ωB97X-D3(BJ) predicts that the encounter complex for gas-phase conversion of SiH₂I₂ and AlH₃ into SiH₃I and AlH₂I by ligand exchange (total electron spin 0) has a r_Al–I (bond formed during the reaction) of 2.81 angstrom and a Mayer bond order for the aluminum–iodine bond established in the course of the reaction of 0.37.

ωB97X-D3(BJ) gives the product-side complex on the gas-phase ligand-exchange pathway from NbI₅ + AlCl₃ to NbClI₄ + AlCl₂I (total electron spin 0) a r_Al–I (bond formed during the reaction) of 2.44 angstrom and a Mayer bond order for the aluminum–iodine bond established in the course of the reaction of 1.22.

ωB97X-D3(BJ) gives the product complex of the gas-phase ligand exchange MoO2I2 + AlH(CH3)2 → MoH(O)2I + Al(CH3)2I (singlet) a r_Al–I (bond formed during the reaction) of 2.76 angstrom and a Mayer bond order for the aluminum–iodine bond established in the course of the reaction of 0.34.